Calculated properties

r²SCAN predicts that SiC [I212121] has a heat of formation of 0.6 eV per atom. In the lab, SiC (phase not stated) shows a formation enthalpy of -65.3 kJ/mol (298 K, marked uncertain).

r2SCAN+rVV10 gives orthorhombic NiIr2Sc3 [Cmmm] a heat of formation of -0.9 eV per atom.

DFT-LDA gives rhombohedral InTa2C [R3m] (remark: doubtful: it includes the strain energy of another functional's geometry) a heat of formation of -0.5 eV per atom.

PBEsol+D3(BJ) gives rhombohedral Ag3Cu2Sr [R3m] a heat of formation of 0.1 eV per atom.

HSE predicts that trigonal Pb4SSeTe2 [P3m1] has a heat of formation of -0.4 eV per atom.

SOGGA gives rhombohedral CuV2C [R3m] (remark: doubtful: it includes the strain energy of another functional's geometry) a heat of formation of -0.2 eV per atom.

RPA@r2SCAN gives AgAuSe2 [C2/m] a heat of formation of -0.1 eV per atom.

r²SCAN gives orthorhombic TiWNb2Si4 [Pmm2] a heat of formation of -0.3 eV per atom.